Computed values

## F6InLu (space group R-3, no. 148), (01-12) surface plane
r2SCAN results
surface formation energy: 0.75 J/m^2

## kyawthuite (BiO4Sb) (space group C2/c, no. 15), (11-1) surface plane
r2SCAN results
surface formation energy: 0.82 J/m^2

## BaLiSb (space group P6_3/mmc, no. 194), (10-11) surface plane
r2SCAN+rVV10 results
remark: perhaps lowered by a distortion
surface formation energy: 0.68 J/m^2

## ZnMoN2 (space group P63mc), (10-12) surface
r2SCAN results
remark: may be polar
surface formation energy: 2.11 J/m^2

## K4P2O6·4H2O (space group Cc), (021) surface
r2SCAN results
surface formation energy: 0.42 J/m^2

## CrSi2O7 (space group C2), (010) surface, no spin
r2SCAN results
remark: may be polar
surface formation energy: 1.50 J/m^2

## LiN2Ta (space group R-3m, no. 166), (0001) surface plane
r2SCAN results
remark: may be polar
surface formation energy: 2.02 J/m^2

## CaGe3Pd (space group Pm-3n, no. 223), (110) surface plane
PBEsol results
surface formation energy: 0.77 J/m^2

## AgKMgO4Sn (space group P2_1/c, no. 14), (11-1) surface plane
r2SCAN results
surface formation energy: 0.84 J/m^2

## BaO6PdSrTi (space group F-43m, no. 216), (110) surface plane
r2SCAN results
surface formation energy: 1.27 J/m^2

## Co2CuTe (space group P-3m1, no. 164), (0001) surface plane
r2SCAN results
surface formation energy: 0.06 J/m^2

## Al4AsP3 (space group P63mc), (21-30) surface
r2SCAN+rVV10 results
surface formation energy: 1.03 J/m^2